amorphous 2:3:1 indium-gallium-zinc oxide, O atom (bonded to 1 In, 1 Ga and 1 Zn; 3.93 Å from the defect) at an O vacancy holding two H (charge +2; as one H on metal and a hydroxyl; the missing O was bonded to 1 In and 2 Ga; nearest metals Ga at 2.0 Å, In at 2.0 Å, Ga at 2.5 Å, Zn at 3.5 Å and Ga at 3.5 Å) by DFT (r2SCAN) (remark: such values missed their lab check; a learned potential made the glass) → quadrupole coupling C_Q of ¹⁷O 5.94 MHz, field-gradient asymmetry η 0.13
product complex of the gas-phase reaction Zr(N(CH3)2)4 + Si(OH)(NH2)3 → Zr(OSi(NH2)3)(N(CH3)2)3 + HN(CH3)2, singlet; second reactant: a molecular model of a silanol on nitride; surface modeled: silicon nitride by ωB97X-D3(BJ) → Zr-N distance (bond that the reaction breaks) 2.50 Å, Zr-N Mayer bond order (bond that the reaction breaks) 0.27, H-O distance (bond that the reaction breaks) 2.80 Å, H-O Mayer bond order (bond that the reaction breaks) 0.00, Zr-O distance (bond that the reaction forms) 2.00 Å, Zr-O Mayer bond order (bond that the reaction forms) 0.81
rupture of the silicon–carbon bond of the low-k organosilicate model compound Si(OSiH₃)₃-CH₃ by the combined action of HF and H₃O⁺ in an aqueous medium, extra explicit H2O: 3, etchant: 1 mol/L, preassociated, mechanism: associative by ωB97M-V/SMD//B3LYP-D4 (remark: this method missed its lab check) → Gibbs energy barrier at 25 °C (largest rise from the reactants or any minimum reached first) 174.1 kJ/mol, log10 of the Eyring rate per bond in s⁻¹ (25 °C, 1 mol/L of preassociated etchant) -17.7
freestanding WS₂ monolayer with adsorbed H₂O, intact molecule, surface coverage 0.72 nm^-2 by r2SCAN+rVV10 (remark: not checked against measurements) → adsorption energy (negative if bound) -0.14 eV
gaseous Zn(dmae)2, name: bis(2-dimethylaminoethoxo)zinc by ωB97M-V//ωB97X-D3(BJ) (remark: not checked against measurements; the ion is at best metastable; a dipole-bound anion wouldn't show in this basis) → adiabatic electron affinity -0.51 eV
amorphous 4:2:3 indium-gallium-zinc oxide, O atom (bonded to 3 In and 1 Zn at 1.95 to 2.28 Å), quenched sample no. 3, free of defects by DFT (r2SCAN) (remark: such values missed their lab check; a learned potential made the glass) → quadrupole coupling C_Q of ¹⁷O -2.16 MHz, field-gradient asymmetry η 0.68
O-terminated TiN(111) (1 ML of O on the sites of the next N layer, with H on one third of the O atoms), C atom (bonded to 2 C and O) of intact adsorbed hexafluoroacetylacetone (enol), adsorption density 1.08 nm⁻² by RPBE ΔSCF on r2SCAN+rVV10 geometries (remark: its lab check passed, but had no case like this; an idealized termination; a bond of the surface opens) → core-level C 1s binding energy (from the Fermi level, calibrated to one measured line) 285.95 eV
Si monovacancy near the interface between HfO₂ and Si(001), 1.7 Å inside the Si from Si/HfO₂ interface 1 (top (001) face of Si), site with 4 bonds to Si by TASK (remark: one site in one model; a metastable level in HSE06; not converged with the cell's size; the same calculation in HSE06 missed its lab check) → transition level above valence band of Si (0/-1) 0.60 eV
amorphous 2:1:1 indium-gallium-zinc oxide, O atom (bonded to 2 In, 1 Ga and 1 Zn; 3.27 Å from the defect) at an O vacancy (charge 0; the missing O was bonded to 2 In, 1 Ga and 1 Zn; nearest metals Zn at 1.4 Å, In at 2.3 Å, In at 2.4 Å, Ga at 2.4 Å and Zn at 3.5 Å) by HSE06 on r2SCAN geometries (remark: such values missed their lab check; a learned potential made the glass; it may ionize in a larger cell) → quadrupole coupling C_Q of ¹⁷O 4.46 MHz
clean α-Al₂O₃(0001) slab, C atom (bonded to H, 2 C and Mg; C-C 1.40 to 1.45 Å, C-Mg 2.50 Å) of intact adsorbed MgCp2, adsorption density 0.73 nm⁻² by r2SCAN on r2SCAN+rVV10 geometries (remark: partly dissociated, with a bond stretched by over 18%) → Bader charge of C (ground state) -0.25 e, Bader charge of C (with the core hole, counting its charge) -1.31 e, adsorbate's gain of Bader electrons with the core hole (which overstates the charge transfer) 0.12
gas-phase EI fragmentation CBrI + e⁻ → [CBr]⁺ + I + 2e⁻ by CCSD(T)//ωB97X-D3(BJ) → thermochemical threshold energy at 0 K 10.61 eV
gaseous [Ga(vinyl)3]2 by PBE0-D3(BJ) → shortest Ga-C distance (centre to ligand) 1.948 Å, longest Ga-C distance (centre to ligand) 1.983 Å, intrinsic atomic orbital charge on the central Ga 0.76 e, Bader charge on the central Ga 1.36 e, distance between the two central atoms 3.353 Å
AlMe3 adsorbed on Si(100)-(2×1), with one NH2 and one H on each dimer, and every NH2 on the same side of the row, intact molecule, surface coverage 0.85 nm^-2 by RPBE-D3//r2SCAN+rVV10 (remark: not checked against measurements) → adsorption energy (against half a free Al2Me6 molecule) -0.78 eV
NbSi₂(101̄2) slab with one Ni atom substituted at the Nb site 3.3 Å below its Si-terminated surface by BEEF-vdW on rescaled rev-vdW-DF2 geometries (remark: the same calculation in rev-vdW-DF2 missed its lab check on pure metals) → substitution energy (Ni taken from ferromagnetic solid Ni, Nb returned to solid Nb) 1.76 eV, segregation energy (from the like site 4.1 Å deep, negative if this site is favored) -0.59 eV
Ca–Ba pair (neutral atoms, isolated), lowest-lying electronic state obtained by scalar-relativistic r2SCAN → highest occupied orbital energy (1.3 Å apart) -3.10 eV, highest occupied orbital energy (1.4 Å apart) -3.02 eV, highest occupied orbital energy (1.5 Å apart) -2.69 eV, highest occupied orbital energy (1.6 Å apart) -2.48 eV, highest occupied orbital energy (1.8 Å apart) -2.48 eV, highest occupied orbital energy (2 Å apart) -2.55 eV
bare GaAs(001)-c(4×4) (β structure), reaction PH3(g) → PH2* + H* (dissociative adsorption) at the two atoms of one dimer (bare As and bare As), the block's central dimer, A_cell = 1.28 nm² by r2SCAN+rVV10 (remark: not checked against measurements; other bonds change too) → reaction energy (from the separated reactants to the product) 1.07 eV
amorphous sp²-bonded BN, one Xe atom, at one cell's lowest site, centred 3.09 Å from the nearest atom of the undisturbed glass, closest contact Xe to B 3.20 Å, at rest by r2SCAN+rVV10 (remark: the glass is a bond-switching model) → harmonic wavenumber of the guest with the glass held still (highest mode) 100 cm-1, harmonic wavenumber of the guest with the glass held still (2nd highest mode) 50 cm-1, harmonic wavenumber of the guest with the glass held still (3rd highest mode) 40 cm-1
gas-phase reaction BiH2(nPr) → BiH + C3H8 by PBE0-D3(BJ) → magnitude of the transition state's imaginary frequency 1220 cm-1, Bi-H distance in the transition state (breaking bond) 1.822 Å, Bi-C distance in the transition state (breaking bond) 2.544 Å, C-H distance in the transition state (forming bond) 1.552 Å
CoSi₂(111) (bare, Si-Co-Si termination), C atom (bonded to 3 H and C) of intact adsorbed EtOH, adsorption density 0.91 nm⁻² by PBEsol ΔSCF on r2SCAN+rVV10 geometries (remark: not checked against measurements; the hole is probably overscreened in this small cell) → core-level C 1s binding-energy shift (relative to C bonded to 3 H and C in gaseous EtOH, after adding the adsorbate-free surface's work function) -0.04 eV
low-density non-crystalline InGaZnO₄ (mass density 4.75 g/cm³), O atom (bonded to 1 In and 2 Ga; 2.99 Å from the defect) at interstitial H (charge -1; as H on metal; nearest metals In at 1.9 Å, In at 1.9 Å, Ga at 3.2 Å, Ga at 3.2 Å and Zn at 3.3 Å) by LAK on r2SCAN geometries (remark: such values missed their lab check; a learned potential made the glass; usually not the lowest form at this charge; includes a lasting rearrangement of the glass) → quadrupole coupling C_Q of ¹⁷O 4.82 MHz
TiSi (space group Pnma), free-standing 1.25 nm thick (001) film, 20 atomic layers, both faces Si/Ti-terminated and cut 1.13 Å above the next Si/Ti layer, 300 K, current along [010] by DFT (r2SCAN) (remark: not checked against measurements) → ballistic conductance per width (Fermi level shifted by -0.2 eV) 5.85 G₀/nm, ballistic conductance per width (Fermi level shifted by -0.1 eV) 5.94 G₀/nm, ballistic conductance per width (Fermi level shifted by +0.1 eV) 5.11 G₀/nm, ballistic conductance per width (Fermi level shifted by +0.2 eV) 4.99 G₀/nm
As1 In1, Rh-on-In substitution by DD-RSH-CAM → distance from the Rh atom to its nearest neighbour, As (charge 0) 2.38 Å, displacement of the Rh atom from the lattice site (charge 0) 0.21 Å
wurtzite-structure GaN containing 16.7 at.% zinc and 16.7 at.% tin relative to total cations, single-domain, fully relaxed Ga₃₂Zn₈Sn₈N₄₈ supercell, one special quasi-random structure by hybrid DFT (HSE06) (remark: not checked against measurements) → piezoelectric constant e33 0.89 C/m², piezoelectric constant e31 -0.46 C/m², piezoelectric constant e15 -0.31 C/m², piezoelectric constant e31,f of a clamped film -0.70 C/m²
interstitial C at the coincidence interface of tetragonal MoSi2(110) with TiN(001), one solute per 1.06 nm² of interface, lattice-matched at 6:12 surface cells with a 1.7° twist, mismatch strain of 2.7% and -3.8% taken up by TiN by RPBE (remark: the same calculation in r2SCAN missed its lab check; an idealized interface, with no sites tried inside the TiN) → Rice-Wang change in the work of separation per solute atom (negative if embrittling) (solute on the MoSi2 fracture surface) -0.70 eV